First-principles data

At the LAK ΔSCF on r2SCAN geometries level, a Ga atom (neighbours O at 1.82, 1.84, 1.90 and 1.95 Å; nearest metal Ga at 3.06 Å; 2.1 Å from the defect) at an O vacancy (charge +2; the missing O was bonded to 2 Ga and 1 Zn; nearest metals Zn at 2.1 Å, Ga at 2.1 Å, Ga at 2.5 Å, Ga at 3.1 Å and Ga at 3.7 Å) in amorphous GaZnO_x (Ga/Zn = 1/1) (remark: not checked against measurements; a learned potential made the glass; includes a lasting rearrangement of the glass; without the cell's charged background, about 0.2 eV higher per unit of positive charge) shows a Ga 2p binding energy relative to the average for gallium in the defect-free film of 0.70 eV.
According to PBEsol ΔSCF on r2SCAN geometries, C on O's site next to Sn on Ga's site in β-Ga2O3 (space group C2/m) (charge -1, on the O site with 4 Ga at 1.87 to 2.07 Å and the Ga site with 6 O at 1.94 to 2.07 Å, atom: Ga with 1 C at 1.93 Å and 5 O at 1.93 to 2.43 Å, 1.9 Å from the defect) (remark: such values missed their lab check, which had only other elements) has a Ga 2p binding energy shift with respect to the corresponding site in the pristine bulk of -0.98 eV and a Ga 2p core-level shift with respect to the site-averaged pristine bulk value of -1.04 eV.
According to HSE06 ΔSCF on r2SCAN geometries, a Ga atom (neighbours O at 1.87, 1.87, 1.97 and 2.01 Å; H at 1.69 Å; nearest metal Ga at 3.19 Å; 1.69 Å from the defect) at an O vacancy with one H 4.2 Å away (charge -1; as H on metal; the missing O was bonded to 2 In and 2 Ga; the metals nearest to the vacant site are In at 1.6 Å, Zn at 1.8 Å, Ga at 1.9 Å, Ga at 3.1 Å and Ga at 3.6 Å) in amorphous multicomponent oxide with In, Ga and Zn cations in a mole ratio of 2:3:1 (remark: not checked against measurements; a learned potential made the glass; it may ionize in a larger cell; metals trap two of the electrons, and in HSE06 such forms are almost never as stable as charge +1; without the cell's charged background, about 0.2 eV higher per unit of positive charge) has a Ga 2p binding energy relative to the average for gallium in the defect-free film of -0.73 eV.